Simulation summary

Calculations on a Zn atom (bonded to 3 O at 1.87 to 1.95 Å) in amorphous InGaZnO4 of low density (4.75 g/cm³) (defect-free, quenched sample 4) with LAK on r2SCAN geometries (remark: such values missed their lab check; a learned potential made the glass) yield a ⁶⁷Zn quadrupolar coupling constant C_Q of 49.3 MHz.